First-principles data

[r²SCAN+rVV10 with HSE06 band edges] GeSSe (P2₁/c), Se self-interstitial (Seᵢ), growth conditions giving the lowest defect formation energy: formation energy at the VBM for charge state +3 = 1.01 eV, formation energy at the VBM for charge state +2 = 0.39 eV, formation energy at the VBM for charge state +1 = 0.36 eV, formation energy at the VBM for charge state 0 = 0.85 eV, formation energy at the VBM for charge state -1 = 4.05 eV, formation energy at the VBM for charge state -2 = 6.29 eV